GFN1-xTB (tight binding) gives InAlPAs in R3m (-0.5% biaxial strain in the (0001) plane) (remark: without LO-TO splitting) a top zone-centre optical mode of 393 cm-1.
r2SCAN meta-GGA gives tetragonal Pb₄AuPd in I422, no. 97 a unit cell dimension a of 7.139 angstrom, a unit-cell edge length c of 5.883 angstrom, a theoretical density of 12.54 g/cc, an avg. NN distance rNN of 3.017 angstrom, a shortest Pd–neighbor distance in the first coordination shell of 2.942 angstrom and a longest Pd–neighbour distance in the first coordination sphere of 3.055 angstrom.